Simulation summary

tetragonal FeCrTeO6 [P4_2nm, #102], start: r²SCAN
functional: G₀W₀@r2SCAN
G0W0 quasiparticle band gap (r2SCAN starting point): 2.22 eV
spin-conserving Eg^dir (G0W0/r²SCAN): 2.22 eV
splitting between majority- and minority-spin conduction band minima in r²SCAN-based G0W0: 0.83 eV
quasiparticle spin splitting of the VB edge in r²SCAN-based G_0W_0: 0.78 eV

monoclinic Ca2MnTiO6 [P2_1/c, #14]
functional: r2SCAN+U, at 300 K with vibrations
r2SCAN+U volume at room temperature including vibrational effects: 10.87 Å3/atom

trigonal Ti6N [P-31m, #162]
functional: r²SCAN
width of the energy window where the principal components of Re ε differ in sign: 0.00 eV
C*ab: 3
lightness L*: 80
a*: -2
colour coordinate b*: 2
minimum principal-axis plasma energy ħω_p,min: 2.05 eV

tetragonal Cd3BeS4 [I-42m, #121]
functional: AMSET without the carriers' screening of phonons (r2SCAN's bands fitted to HSE06's, with spin-orbit coupling)
μp at 900 K from AMSET: 4 cm²/(V s)
(S²σ)_max for hole doping (AMSET, T = 900 K): 14.1 μW/(cm K²)
S (AMSET, p = 10¹⁹ cm⁻³, T = 900 K): 547 uV/K
maximum p-type thermoelectric figure of merit at 900 K (assumed κL): 0.79
AMSET hole mobility along the second-best axis at 900 K: 4 cm²/(V s)
polar optical phonon scattering rate of holes in the pure crystal at 900 K: 377.7 per ps

monoclinic Nb2MoO6 [P2/c, #13]
functional: r2SCAN+U
mass density: 5.84 g/cm3
decomposition energy (negative if stable): 72 meV atom⁻¹

tetragonal CuTlAs [P4/nmm, #129]
functional: r²SCAN
average volume per atom: 22 Å3/atom

triclinic Li5Cu2Ni3O10 [P-1, #2]
functional: Meep, on r2SCAN with the gap of HSE06
polarization extinction ratio (PER) of the wire grid at 248 nm: 19.8 dB
wire-grid transmittance T at λ = 248 nm: 43 %

cubic double perovskite barium zinc tungstate
functional: Boltzmann equation in r2SCAN
r2SCAN coherence fraction κC/(κP + κC) at room temperature: 7.10 %
lattice thermal conductivity anisotropy ratio κ_max/κ_min at room temperature (BTE, r2SCAN): 1.00
r2SCAN BTE phonon thermal conductivity κph in the direction of poorest heat conduction at room temperature: 4.56 W/m-K
mean phonon Γ/ω (r2SCAN, 300 K): 2.2 %
lattice thermal conductivity (κxx + κyy + κzz)/3 at room temperature (r2SCAN, BTE): 4.56 W/m-K